Simulation summary

A Ga atom (bonded to 4 O at 1.82 to 1.87 Å) in amorphous InGaZnO4 (defect-free, quenched sample 2) was studied in r2SCAN with semicore states (remark: such values missed their lab check; a learned potential made the glass), where its gallium-71 quadrupolar coupling C_Q equals 28.0 MHz.